hybrid DFT (HSE06) run on PbAl2HfSe6 [R-3] (remark: doubtful) finished: electron effective mass = 0.60 m_e
DFT (r2SCAN) run on BaAlGaB2O7 [R3], +1.2% uniaxial strain along [11-20] finished: calculated energy gap = 4.95 eV
MACE-MPA-0 (machine-learned potential) run on LaCu2Zn2B [P4/mmm] finished: bulk modulus B = 81 GPa
DFT (r2SCAN) run on TeSe2 [P41212] (remark: doubtful) finished: ε(0) = 43.2
TASK run on Cs2MgI4 [I4/mmm] finished: directional harmonic mean hole mass ⟨1/m_h*⟩⁻¹ = 0.997 m_e
vdW-DF2 run on RbMg4Sb3 [P4/mmm] finished: θ_D from the mean sound velocity = 166.8 K
vdW-DF-cx run on LuMg5Pd3Zn3 [Imm2] finished: DOS near E_F (about ±0.4 eV) = 0.376 states/eV per atom
DFT (r2SCAN) run on ordered Cd0.75Zn0.25Se [R3m] finished: calculated energy gap = 1.09 eV